Simulation summary

Task: estimate the BEEF-vdW on rescaled rev-vdW-DF2 geometries result for P in place of one Si atom in the top plane of the Si/Ti-terminated C54-TiSi2(131) surface (indices refer to a cell with a < b < c) (remark: the same calculation in rev-vdW-DF2 missed its lab check on pure metals).
Answer: E_subst for P replacing Si, with μ(P) = E(PH3, gas) − (3/2)E(H2, gas) and μ(Si) = E(solid Si) per atom -1.06 eV and E_segr from a like site at 4.6 Å depth to this site (negative if exothermic) -0.50 eV